{"formula": "low-density a-InGaZnO₄ (ρ = 5.24 g/cm³)", "case": "O atom (bonded to 1 Ga and 3 Zn; 3.52 Å from the defect) at an O vacancy with one H 3.7 Å away (charge -1; as H on metal; the missing O was bonded to 1 In and 2 Zn; the metals nearest to the vacant site are In at 1.7 Å, Zn at 1.8 Å, Zn at 1.9 Å, Zn at 2.5 Å and Zn at 3.2 Å)", "xc": "LAK on r2SCAN geometries", "remark": "such values missed their lab check; a learned potential made the glass; metals trap two of the electrons, and in HSE06 such forms are almost never as stable as charge +1", "¹⁷O quadrupole coupling constant (C_Q) [MHz]": -2.89}
{"formula": "monoclinic zirconium dioxide", "sg": "P2₁/c", "case": "Zr-site Si (Si_Zr), neutral, Si relaxed off-center, defect concentration 1 × 10²⁰ cm⁻³, directionally averaged", "xc": "HSE06 (partly with r2SCAN force constants) + T-matrix and Boltzmann transport", "remark": "the same calculation in r2SCAN missed its lab check; the host's anharmonic force constants fit less well than usual", "lattice thermal conductivity suppression (1 − κL/κL,0) at room temperature [%]": 20, "additional thermal resistivity at room temperature [m K/kW]": 24}
{"formula": "(0001) face of wurtzite-structure ZnO after hydroxylation, carrying 5.6 OH bridges per nm²", "case": "surface Zn atom (bonded to 4 O; 1.3 Å below the adsorbate-free surface's top heavy atom; one of 4 alike) beside intact adsorbed HfCp(NMe2)3, at a coverage of 0.92/nm²", "xc": "PBEsol ΔSCF on r2SCAN+rVV10 geometries", "remark": "its lab check passed, but had no case like this; the slab has an unscreened polarization field; partly dissociated, with a bond stretched by over 18%; the slab's own field lowers the top's lines by roughly 0.2 eV against the substrate's; a bond of the surface opens; less sure, as electrons probably drifted into a level that the hole pulls down", "Zn 2p3/2 CLS relative to the substrate component [eV]": 0.42}
{"formula": "stibnite (antimony sulfide)", "case": "Sb-site Sc (Sc_Sb), 4c site, 5-fold coordinated by sulfur, average site–S distance 2.70 Å", "xc": "r2SCAN+rVV10", "Bader charge of the Sc atom in charge state +2 [e]": 1.86, "Bader charge of the Sc atom in charge state 0 [e]": 1.85, "Bader charge of the Sc atom in charge state -2 [e]": 1.85}
{"formula": "α-quartz SiO2", "sg": "P3221", "case": "B on Si's site next to interstitial Cu, net spin 1 μB at charge -1 and 0 μB at charge -2, in a metastable form at charge -2", "xc": "r2SCAN meta-GGA", "remark": "one charge is never the lowest (negative U); such values missed their lab check", "luminescence band width at 0 K for capture of a hole by the defect with charge -2 [eV]": 0.64}
{"formula": "GaN(101̄0) with all top-layer Ga capped by one F and all top-layer N by one H, plus 2.0 adsorbed HF per nm²", "case": "removal of one surface atom as GaF3(g), simulation cell with a 0.99 nm² cross-section parallel to the surface", "xc": "rev-vdW-DF2//r2SCAN+rVV10", "remark": "not checked against measurements; an upper bound", "lowest removal energy found among the sites, with any ligands supplied by the surface [eV]": 3.12}
{"formula": "the gas-phase ligand exchange TiI4 + Ga(CH3)3 → Ti(CH3)I3 + Ga(CH3)2I", "xc": "transition-state theory with Eckart tunneling on r2SCAN-D4//ωB97X-D3(BJ)", "remark": "not checked against measurements", "log₁₀ of the rate coefficient in cm³ molecule⁻¹ s⁻¹ at 100 °C in the high-pressure limit": -19.5, "log₁₀ of the rate coefficient in cm³ molecule⁻¹ s⁻¹ at 200 °C in the high-pressure limit": -18.4, "log₁₀ of the rate coefficient in cm³ molecule⁻¹ s⁻¹ at 300 °C in the high-pressure limit": -17.7, "log₁₀ of the rate coefficient in cm³ molecule⁻¹ s⁻¹ at 400 °C in the high-pressure limit": -17.2}
{"formula": "reaction Ni(acac)2* → Ni(CH3C(O)CHC(CH2)O)(acac)* + H* on Al-terminated NiAl(100)", "case": "acac: acetylacetonate", "xc": "optB88-vdW//rev-vdW-DF2", "remark": "this method puts whole depositions too far uphill", "energy change of the surface reaction, each species adsorbed on its own [eV]": -0.58}